r2SCAN meta-GGA run on self-trapped holes (a peroxide at charge +2) in amorphous InGaZnO4 (cooled at 3 K/ps), on atoms within a few Å of an O site at the top of the valence band, originally bonded to Ga at 1.86 Å, Zn at 2.01 Å, Ga at 2.08 Å, Zn at 2.16 Å (remark: a learned potential made the glass; not checked against measurements, and a related check on crystals missed; a single hole may be bound too weakly; one site in one model; includes a lasting rearrangement of the glass; the holes would rather be in the valence band) finished: effective correlation energy U = -0.29 eV
ωB97M-V on a saddle from the learned potential OrbMol-v2 run on gas-phase ligand exchange Ni(CH2CHCH2)Cp + Al(N(CH3)2)3 → Ni(N(CH3)2)Cp + Al(CH2CHCH2)(N(CH3)2)2 (remark: not checked against measurements; DFT didn't confirm this saddle) finished: Eel(TS) − Eel(separated reactants) for singlet step 1 of 2 = -13.4 kJ mol⁻¹
HISS run on near-interfacial P_Si defect with H incorporated in Si3N4-on-Si(001), located in Si, interface 1 at a distance of 9.3 Å (remark: one site in one model; the passivant doesn't stay bonded at the defect; the same calculation in HSE06 missed its lab check) finished: E(+2/+1) − EV, with EV of Si = 0.44 eV
HISS run on near-interface H interstitial at Al2O3 on Al0.25Ga0.75N(0001), 2.1 Å into amorphous Al2O3 from interface 2, N face (000-1) of Al0.25Ga0.75N against Al2O3, bonded to 1 O at charge +1 and to 2 Al at charge -1 (remark: one site in one model; one charge is only metastable; the same calculation in HSE06 missed its lab check) finished: (+1/0) charge transition level above the VBM of Al0.25Ga0.75N = 4.82 eV